Simulation summary

Task: estimate the r2SCAN+rVV10 result for HCHO adsorbed on Ru(0001), with a quarter layer of O in hcp hollows (2×2) (coverage 0.99 per nm², intact).
Answer: deformation energy of the surface 0.12 eV, deformation energy of the adsorbate 2.00 eV, interaction energy of the deformed adsorbate and surface -3.51 eV, nonlocal dispersion term of the adsorption energy -0.29 eV, zero-point energy change on adsorption 0.09 eV and highest harmonic wavenumber of the adsorbate 3082 cm-1

Task: estimate the r2SCAN+rVV10 result for a perovskite (CaTiO3)_8 cell with Y occupying 1 and Ta occupying 1 of the Ti positions (lowest-energy config. found, stress = 0, SG P1, pseudocubic a ≤ b ≤ c) (remark: not checked against measurements; the cell is polar, so this may be a frozen ferroelectric's response; includes local shifts around the defects).
Answer: ionic polarization from formal charges 5.7 μC/cm²

Q: What does PBEsol ΔSCF on r2SCAN+rVV10 geometries give for a C atom (bonded to 3 H and N; one of 4 alike) of intact adsorbed SiMe2(NMe2)2 on Mo(110) with one threefold-site O atom per two top-layer Mo atoms (2×1 periodicity) (θ = 0.89 nm⁻²) (remark: its lab check passed, but had no case like this)?
A: The core-level C 1s binding energy (from the Fermi level, calibrated to one measured line) is 285.26 eV.

Task: estimate the hybrid DFT (HSE06) result for Si on the Hf site in monoclinic HfO2 (P21/c) (total spin moment of 0 μB in the 0 charge state and 1 μB in the -1 charge state, with a metastable structure in the 0 charge state).
Answer: mass-weighted displacement ΔQ between the charge states (0/-1) 6.41 amu^½ Å and largest displacement of an atom between the charge states (0/-1) 0.71 Å

Q: What does HSE06 on r2SCAN+rVV10 geometries give for zinc blende AlN with Ca on 33.3% of the cation sites and V on 16.7% of the cation sites (stress-free, one quasi-random Al24Ca16V8N48 cell) (remark: not checked against measurements)?
A: The highest filled level relative to the wurtzite phase's (aligned at the anions) is 0.01 eV and the lowest empty level relative to the wurtzite phase's (aligned at the anions) is -0.37 eV.

Q: What does hybrid DFT (HSE06) give for orthorhombic Al3Ni5 (Cmmm) (in the setting with a < b) (remark: not checked against measurements; this method has a lower state, which isn't used)?
A: The Fermi surface area summed over both spins is 23.8 Å⁻², the mean Fermi velocity is 6.03 ×10⁵ m/s and the density of states at the Fermi level is 0.319 states/(eV atom).

Q: What does HSE06 at r2SCAN's lattice give for N on O's site next to a vacancy of Sc in cubic Sc2O3 (Ia-3) (charge +2, C1 symmetry, local vibrational mode: the highest of 3) (remark: its lab check passed, but had no case like this)?
A: The harmonic wavenumber is 1423 cm-1.

Task: estimate the DFT (r2SCAN) result for a Zn atom (bonded to 4 O; to 5 O without the defect; 3.33 Å from the defect) at interstitial H (charge +1; as a hydroxyl; nearest metals Ga at 2.3 Å, Ga at 2.7 Å, In at 2.8 Å, Zn at 2.9 Å and In at 3.0 Å) in amorphous phase of InGaZnO4 (3 K/ps quench) (remark: such values missed their lab check; a learned potential made the glass; includes a lasting rearrangement of the glass).
Answer: quadrupole coupling C_Q of ⁶⁷Zn 23.5 MHz and field-gradient asymmetry η 0.08

Task: estimate the rev-vdW-DF2 result for the surface reaction SiHCH3* → CH3* + SiH* on the Si termination of TiSi(210) indexed with b < c < a (remark: not checked against measurements).
Answer: reaction energy (each species adsorbed separately) 0.70 eV

Task: estimate the ωB97M-V//PBE0-D3(BJ) result for the gas-phase reaction V(NMe2)4 + H2O → V(NMe2)3(OH) + HNMe2 (remark: not checked against measurements; the barrier from the reactants' complex may be much higher).
Answer: activation enthalpy at 298 K (one step, from separated reactants) 17.0 kJ/mol, Gibbs energy of activation at 298 K and 1 bar (one step, from separated reactants) 62 kJ/mol, Gibbs energy of activation at 500 K and 1 bar (one step, from separated reactants) 92 kJ/mol and Gibbs energy of activation at 700 K and 1 bar (one step, from separated reactants) 122 kJ/mol

Task: estimate the HSE06 on r2SCAN+rVV10 geometries result for P21/c ZrO2 with 12.5% of the cations replaced by Fe, charge-balanced by O vacancies at 3.12% site concentration (zero stress, one Zr28Fe4O62 special quasirandom structure (SQS)) (remark: not checked against measurements).
Answer: calculated band gap (counting any defect levels) 3.79 eV

Task: estimate the hybrid DFT (HSE06) result for a-InGaZnO (In:Ga:Zn = 4:2:3) with one O atom replaced by Cl (at the oxygen site whose three bonds to indium measured 2.07, 2.10 and 2.17 Å before defect formation) (remark: a learned potential made the glass; not checked against measurements; one site in one model).
Answer: reaction energy of filling the O vacancy (negative if favourable) (from ½Cl2, charge 0 when empty and +1 when filled, Fermi level at the conduction band minimum) -1.67 eV and reaction energy of filling the O vacancy (negative if favourable) (from ½Cl2, charge +2 when empty and +1 when filled, Fermi level at the conduction band minimum) -1.50 eV